Computed values

ordered Ba₀.₅Sr₀.₅ [Pm-3m, cubic]
functional: r2SCAN
average DOS within approximately ±0.4 eV of the Fermi level: 1.491 states/eV per atom
G_VRH: 5.21 GPa
E_VRH: 13.23 GPa
alloy formation energy referenced to the Im-3m phases of strontium and barium: 4.561 meV/atom
Poisson's ratio (Hill): 0.270
isotropic aggregate VP: 2.315 km s⁻¹

ordered Al₀.₅Ga₀.₅Sb [P-4m2, tetragonal]
functional: PBEsol
density ρ: 4.878 g cm⁻³
mean NN distance: 2.656 Å
mean Ga–neighbor distance (4 nearest neighbors): 2.653 Å
mean Al–neighbor distance (4 nearest neighbors): 2.665 Å